compound, symmetry, system, theory, result
Ni6Ge2Si, P-62m, +1% biaxial strain in the (0001) plane, DFT (PBEsol), electronic density of states near the Fermi level (within about 0.2 eV) 0.354 states/eV per atom; strain-induced change in total energy 0.474 meV per atom; avg. in-plane stress (+ = tension) 0.387 GPa
Hf-Zr-Ga compound HfZr4Ga, No. 123, -, LAK, electronic density of states near the Fermi level (within about 0.2 eV) 1.066 states/eV per atom
Co4Ni5, I4/mmm, -, HSE06 hybrid DFT, electronic density of states near the Fermi level (within about 0.2 eV) 0.249 states/eV per atom; spin polarization P close to the Fermi level -14.29 %; max. atomic spin moment m_s 2.037 μB
ZrAl2, P6/mmm, -, HSE06 hybrid DFT, electronic density of states near the Fermi level (within about 0.2 eV) 0.304 states/eV per atom; Fermi velocity averaged over the Fermi surface 7.913 10⁵ m/s
Fe-Ni-Co compound Fe3NiCo2, No. 65, -, DFT (PBEsol), electronic density of states near the Fermi level (within about 0.2 eV) 0.935 states/eV per atom; spin polarization P close to the Fermi level -69.97 %; G_VRH 68.79 GPa; Young's modulus E in the Hill approximation 186.5 GPa; max. atomic spin moment m_s 2.709 μB; isotropic Poisson ratio (VRH) 0.356
Ag-Al compound Ag2Al3, No. 139, -, r2SCAN+SOC, electronic density of states near the Fermi level (within about 0.2 eV) 0.227 states/eV per atom
indium nitride (In2N), No. 166, -, r2SCAN meta-GGA, electronic density of states near the Fermi level (within about 0.2 eV) 0.246 states/eV per atom
rock-salt GaTe, No. 225, -3% uniaxial deformation along [111], HSE06 hybrid DFT, "electronic density of states near the Fermi level (within about 0.2 eV) 0.391 states/eV per atom; Fermi velocity averaged over the Fermi surface 11.32 10⁵ m/s; strain-induced change in total energy -1.295 meV per atom; σ (uniaxial, tension positive) 0.073 GPa"
palladium copper antimonide (PdCuSb2), No. 164, -, AM05, electronic density of states near the Fermi level (within about 0.2 eV) 0.413 states/eV per atom
iridium tungsten oxide (IrWO5), No. 107, -, HSE06 hybrid DFT, electronic density of states near the Fermi level (within about 0.2 eV) 0.206 states/eV per atom; spin polarization P close to the Fermi level -99.72 %; max. atomic spin moment m_s 1.465 μB
Mg-Hf-Zr compound Mg2Hf2Zr, No. 139, -, DFT (PBEsol), electronic density of states near the Fermi level (within about 0.2 eV) 0.679 states/eV per atom; G_VRH 42.11 GPa; Young's modulus E in the Hill approximation 105.5 GPa; C11 149.8 GPa; C12 20.77 GPa; C13 56.20 GPa
Ag-In-Au compound AgIn2Au, No. 107, -, DFT (PBEsol), electronic density of states near the Fermi level (within about 0.2 eV) 0.321 states/eV per atom; Fermi velocity averaged over the Fermi surface 10.01 10⁵ m/s; G_VRH 14.49 GPa; Young's modulus E in the Hill approximation 40.59 GPa; direction-averaged ω_p 7.260 eV; in-plane Drude plasma frequency 7.347 eV